Formula	System	Theory	Remark	Energy change on filling the oxygen vacancy from ½F<sub>2</sub> (charge 0 before and +1 after, Fermi level at the conduction band edge, negative if favourable) [eV]	Energy change on filling the oxygen vacancy from ½F<sub>2</sub> (charge +2 before and +1 after, Fermi level at the conduction band edge, negative if favourable) [eV]
O-site F dopant in amorphous InGaZnO (In/Ga/Zn = 1/3/2)	O site, first coordination shell in the undefected structure: 3 Ga at 1.85, 1.87, 1.89 Å	HISS	a learned potential made the glass; not checked against measurements; one site in one model	-3.73	-4.00